DFT-PBEsol gives As2 Ga5 In3 P6 (space group R3m, #160) a formation energy from the elements of -0.27 eV per atom.
DFT-r2SCAN gives Pb3HgS2Se2 (space group R3m) a hole effective mass (harmonic mean over directions) of 0.642 m_e.
r2SCAN+D3(BJ) gives C₁₆H₁₀ZnN₄O₂ (space group P1̄, #2) (under 4 GPa pressure) (remark: doubtful) an electron effective mass m* of 5.46 m_e.
DFT-HSE06 gives Ag2 Al4 Cu1 Ir1 (space group P3m1, #156) (ε_biax = +0.5% in the (0001) plane) a calculated Eg of 0.00 eV.
revTPSS gives Hg2 Pb3 S4 Se1 (space group I4̄m2, #119) a calculated Eg of 0.83 eV.
r2SCAN+rVV10 gives Mo3 Se6 Te2 Zr1 (space group P3m1, #156) a V/N of 22.8 A^3/atom.
BEEF-vdW gives Al2 Mg2 Mn1 S6 (space group C2/m, #12) a V/N of 18.3 A^3/atom.
DFT-PBEsol predicts that CuPt-ordered In2AsSb (space group R3m) has a D(E) averaged from about 0.4 eV below to about 0.4 eV above EF of 0.071 states/eV per atom.